According to GFN1-xTB (tight binding), ordered Ga0.75Al0.25As [Pc] has an energy relative to the Pmm2 order of -0.164 meV/atom.

At the r²SCAN+rVV10 level, Mg4SSeTe2 [Amm2] (remark: doubtful: it includes the strain energy of another functional's geometry) shows an energy relative to the Pmm2 order of 5.997 meV/atom.

According to HSEsol, PdPtS2 [Pmmm] (Pmmm order with 67% unlike pairs) (remark: doubtful: it includes the strain energy of another functional's geometry) has an energy relative to the Pmm2 order of 0.830 meV/atom.

At the r²SCAN level, Ga3AlAsP2Sb [Amm2] shows an energy relative to the Pmm2 order of -9.841 meV/atom.

At the PBE+D3(BJ) level, Ga3AlP2Sb2 [Fmm2] (remark: doubtful: it includes the strain energy of another functional's geometry) shows an energy relative to the Pmm2 order of 0.275 meV/atom.

At the GGA-PBE level, ordered InSb0.5As0.5 [P-4m2] (P-4m2 order with 22% unlike pairs) shows an energy relative to the Pmm2 order of -2.146 meV/atom.

According to GGA-PBEsol, ordered W0.5Mo0.5O3 [Cmcm] (Cmcm order with 100% unlike pairs) has an energy relative to the Pmm2 order of 2.311 meV/atom.

According to PBEsol+D3(BJ), In3P2As [Pmn21] (remark: doubtful: it includes the strain energy of another functional's geometry) has an energy relative to the Pmm2 order of -0.593 meV/atom.